1. ZrIrNiAl in F4̄3m, aluminum-site thallium (Tl(Al)), site fraction 1/8: PBEsol+DMFT largest paramagnetic-state d-shell local moment at long times 0.135 μ_B, maximum short-time (τ = 0) d-shell moment 1.023 μ_B
2. CoO₈Cl₂ in R3̄, atomically thin sheet, 1L: DFT-HSE06 direction-averaged hole mass m_h (harmonic mean) 3.762 m₀, max. atomic spin moment m_s 2.718 μ_B
3. BaSn₂O₃ in C2, neutral tin self-interstitial (Snᵢ), 36-atom supercell, referenced to the pure elements: DFT-PBEsol defect formation energy 2.27 eV
4. Cu₂SnTe₂S in Cc: DFT (LDA) (remark: doubtful: it includes the strain energy of another functional's geometry) E_mix (ref. Cu₂SnS₃ and Cu₂SnTe₃, both Cc) 9.556 meV/atom
5. LuScO2 in R-3m, (11-20) surface, 8.6 Å film: DFT-r2SCAN E_surf 1.24 J/m²
6. Ir₂AuTe₄ in Fd3̄m: DFT-r2SCAN density of states N(E) averaged over approximately E_F ± 0.4 eV 0.370 states/eV per atom
7. Ti₅Nb(110) surface in Amm2, 7.8 Å thick film: MS0 density of states N(E) averaged over approximately E_F ± 0.2 eV 1.239 states/eV per atom
8. Ag₃Al(100) surface in C2/m, 4.0 Å thick film: DFT-r2SCAN (remark: doubtful) WF 4.26 eV
9. Bi6Cu2SiGeSe14 in P3: DFT-r2SCAN conduction-band effective mass 0.40 m₀
10. InSiTe3 in P-31m, sheet, 2 layers: GAM calculated energy band gap 0.78 eV
11. Ge3Si4C3 in Cm: PET-MAD-S 1.6 (machine-learned potential) formation energy from the elements 0.24 eV per atom
12. B2 PdCu, palladium-site niobium (Nb(Pd)), site fraction 1/16: DFT-PBEsol substitutional energy -0.30 eV
13. chalcopyrite MgSnSb₂(110) surface, 9.2 Å thick film: DFT (LDA) calculated energy band gap 0.40 eV
14. KSn₂I₅ in Fmmm, tin-site silver (Ag(Sn)), site fraction 1/8: LAK calculated max. energy gap near E_F 2.012 eV, calculated gap between the highest occupied and lowest unoccupied levels 0.000 eV
15. Pb3SnTeSSe2 in C2/m: DFT-HSE06 calculated energy band gap 0.57 eV
16. CoCN₂ in P6₃/mmc, neutral hydrogen in an interstitial position (Hᵢ), 32-atom supercell: DFT-r2SCAN density of states N(E) averaged over approximately E_F ± 0.4 eV 0.180 states/eV per atom, spin polarisation near the Fermi level -52.59 %, total spin magnetic moment of the cell 8.995 μ_B, max. atomic spin moment m_s 2.242 μ_B